Simulation summary

MACE-MPA-0 (machine-learned potential) run on Co4FeMnNi8Pd2 (#69) finished: heat of formation = 0.01 eV atom⁻¹
PET-MAD-S 1.6 (machine-learned potential) run on Mo4Ta5 (#139) finished: heat of formation = -0.16 eV atom⁻¹
DFT-r2SCAN run on Co4Nb2Si4TaTi (#25) (remark: doubtful: it includes the strain energy of another functional's geometry) finished: heat of formation = -0.26 eV atom⁻¹
r²SCAN+rVV10 run on FeGaZr4 (#124) finished: heat of formation = -0.23 eV atom⁻¹
DFT-PBEsol run on CsS3V (#2) finished: heat of formation = -1.04 eV atom⁻¹
r²SCAN+rVV10 run on CrTiV4 (#12) finished: heat of formation = 0.07 eV atom⁻¹
DFT (LDA) run on CeH2O6P2 (#164) (remark: doubtful: it includes the strain energy of another functional's geometry) finished: heat of formation = -2.29 eV atom⁻¹
DFT-PBEsol run on HfNi3Zn2 (#164) finished: heat of formation = -0.36 eV atom⁻¹
DFT-HSE06 run on AgTeSe4 (P2/c) (remark: doubtful: it includes the strain energy of another functional's geometry) finished: heat of formation = 0.12 eV atom⁻¹
DFT-PBEsol run on Ba2IrCuO6 (I4/m) finished: heat of formation = -1.66 eV atom⁻¹
OFR2 run on Al3Ir2NiY3 (#189) (remark: doubtful: it includes the strain energy of another functional's geometry) finished: heat of formation = -0.83 eV atom⁻¹
DFT-HSE06 run on CaHg2MgS7Zn3 (#8) finished: heat of formation = -0.95 eV atom⁻¹